Simulation summary

* rutile-type RhO2(100) surface, slab thickness = 6.7 Å: LDA work function 6.71 eV